DFT results

- MoF₄(OH)₂²⁻ ion in water solution, octahedral triplet, two unpaired electrons: ωB97M-V/SMD//B3LYP-D4 with no outer waters smallest WBI between Mo and a bonded F atom 0.45, Mo–F Wiberg bond index (highest value) 0.47, Wiberg index for the molybdenum–hydroxide bond 0.74